First-principles data

When NpMoB4 (#55) is calculated with r²SCAN, the theoretical density is 9.75 g/cm³, the energy of cohesion is 6.37 eV/atom and the N(EF) is 0.34 per eV per atom. When LuPt2Sn (P63/mmc) is calculated with r²SCAN, the theoretical density is 14.53 g/cm³, the energy of cohesion is 5.80 eV/atom and the N(EF) is 0.39 per eV per atom. When CsPr2CuTe4 (#63) is calculated with GGA-PBE, the theoretical density is 5.67 g/cm³ and the ΔE vs. competing phases is 11 meV atom⁻¹. We ran r²SCAN on CeFeNi4 (Cmmm) and found that its theoretical density is 8.60 g/cm³, its ΔE vs. competing phases is -2 meV atom⁻¹, its energy of cohesion is 4.81 eV/atom and its N(EF) is 0.76 per eV per atom. We ran GGA-PBE on RbSrCoH6 (#186) and found that its theoretical density is 3.53 g/cm³, its ΔE vs. competing phases is -58 meV atom⁻¹ and its energy of cohesion is 2.67 eV/atom. When La2RhAsTe (#194) is calculated with GGA-PBE, the theoretical density is 7.13 g/cm³, the energy of cohesion is 5.34 eV/atom and the N(EF) is 0.05 per eV per atom. When silver copper sulfide (#63) is calculated with r2SCAN+rVV10, the theoretical density is 6.09 g/cm³, the ΔE vs. competing phases is 46 meV atom⁻¹ and the energy of cohesion is 3.61 eV/atom. Experiment gives it a density of 6.33 g/cm³ (stromeyerite, calculated from X-ray cell). When BaAlSi (P213) is calculated with GGA-PBE, the theoretical density is 3.78 g/cm³, the ΔE vs. competing phases is 87 meV atom⁻¹, the energy of cohesion is 3.60 eV/atom and the N(EF) is 0.33 per eV per atom. When CsPbBr3 (Cmcm) is calculated with r²SCAN, the theoretical density is 4.96 g/cm³, the ΔE vs. competing phases is 8 meV atom⁻¹ and the energy of cohesion is 2.99 eV/atom. In the lab, CsPbBr3 (orthorhombic, Pnma) shows a density of 4.87 g/cm³ (300 K). When TiAg (#123) is calculated with r²SCAN, the theoretical density is 7.52 g/cm³, the ΔE vs. competing phases is 48 meV atom⁻¹, the energy of cohesion is 3.78 eV/atom and the N(EF) is 0.74 per eV per atom. When MgIn2F4 (#139) is calculated with r2SCAN+rVV10, the theoretical density is 4.90 g/cm³, the ΔE vs. competing phases is 122 meV atom⁻¹ and the energy of cohesion is 4.14 eV/atom. When TlIn5S8 (#12) is calculated with r²SCAN, the theoretical density is 5.14 g/cm³, the ΔE vs. competing phases is 8 meV atom⁻¹ and the energy of cohesion is 3.44 eV/atom. When CoF3 (Pnma) is calculated with r2SCAN+U, the theoretical density is 3.91 g/cm³. As measured, CoF3 (hexagonal, R-3c) has a density of 3.88 g/cm³. When GdMn2H6 (#216) is calculated with r²SCAN, the theoretical density is 6.04 g/cm³, the ΔE vs. competing phases is -32 meV atom⁻¹ and the energy of cohesion is 3.08 eV/atom. We ran r²SCAN on NaSc2Ti2O4 (P-3m1) and found that its theoretical density is 4.25 g/cm³, its energy of cohesion is 5.93 eV/atom and its N(EF) is 0.274 per eV per atom. When Hf2GeO6 (#15) is calculated with GGA-PBE, the theoretical density is 8.75 g/cm³, the ΔE vs. competing phases is 76 meV atom⁻¹ and the energy of cohesion is 6.69 eV/atom. We ran r2SCAN+rVV10 on Cs2HgPdI6 (#139) and found that its theoretical density is 5.44 g/cm³ and its energy of cohesion is 2.47 eV/atom. We ran GGA-PBE on Ta2Ni2BP (#11) and found that its theoretical density is 11.97 g/cm³, its ΔE vs. competing phases is 14 meV atom⁻¹, its energy of cohesion is 6.61 eV/atom and its N(EF) is 0.48 per eV per atom. We ran r2SCAN+rVV10 on NiSi2 (Fm-3m) and found that its theoretical density is 4.91 g/cm³, its ΔE vs. competing phases is -34 meV atom⁻¹, its energy of cohesion is 5.21 eV/atom and its N(EF) is 0.27 per eV per atom. Experiment gives NiSi2 (Fm-3m) a density of 4.89 g/cm³ (cubic). When Lu2SnBr8 (#12) is calculated with optB86b-vdW, the theoretical density is 5.02 g/cm³ and the ΔE vs. competing phases is 44 meV atom⁻¹. When iron tetrapolyvanadate (#123) is calculated with r2SCAN+U, the theoretical density is 2.05 g/cm³. Experimentally, Fe2V4O13 (phase not stated) has a density of 3.12 g/cm³ (crystalline phase). When SrAuSn3 (#107) is calculated with r²SCAN, the theoretical density is 7.66 g/cm³, the ΔE vs. competing phases is 46 meV atom⁻¹, the energy of cohesion is 3.44 eV/atom and the N(EF) is 0.27 per eV per atom. When MgB2ON2 (#36) is calculated with r²SCAN, the theoretical density is 3.14 g/cm³, the ΔE vs. competing phases is 302 meV atom⁻¹ and the energy of cohesion is 6.03 eV/atom. When Ca4MnO5 (#129) is calculated with r2SCAN+U, the theoretical density is 3.70 g/cm³ and the ΔE vs. competing phases is 13 meV atom⁻¹.